When the F-for-O substitution in amorphous Ga-Zn oxide with 5 Ga to every 1 Zn (O site originally coordinated by three Ga at 1.85, 1.85 and 1.89 Å, Fermi level at the CBM, relative to ½F2 and ½O2) is calculated with r2SCAN (remark: a learned potential made the glass; not checked against measurements; one site in one model; a lower form of another sort isn't counted), the defect formation energy, q = +1 is 0.61 eV.

We ran RPBE//rev-vdW-DF2 on Ti(CH3NCH2)(N(CH3)2) adsorbed on Al-terminated γ-TiAl(110) (remark: the same calculation in rev-vdW-DF2 missed its lab check) and found that its formation energy ΔEf with respect to solid titanium and gaseous CH4, NH3 and H2 is 3.32 eV.